DFT results

formula  symmetry  expt.  method  result
tetragonal CsN3  I4/mcm  density = 3.5 g/cm³ (approximate)  r2SCAN+rVV10  density 3.46 g/cm³; formation energy with respect to competing phases -20 meV atom⁻¹; atomisation energy per atom 4.04 eV atom⁻¹
ordered In₀.₅Ga₀.₅BO₃  P312, No. 149  -  r2SCAN+rVV10, averaged at 300 K  average effective mass of holes 1.77 mₑ